PBEsol predicts that Fe₄Cd₃Ge (space group #123) has a density of 9.207 g/cc, an average nearest-neighbor distance of 2.638 angstrom, a lattice constant a of 2.825 angstrom, a unit-cell parameter c of 14.31 angstrom and a ⟨d⟩ from the Cd site to its 8 NNs of 2.786 angstrom.